Computed values

1. bare TiN(100), F atom (bonded to Si, and to Ti of the surface; one of 2 alike) of intact adsorbed SiF2, coverage 0.86 per nm²: r²SCAN+rVV10 F–Si bond length 1.72 Å, F–Ti bond length to the surface 2.19 Å, height relative to the topmost heavy atom of the surface before adsorption 2.0 Å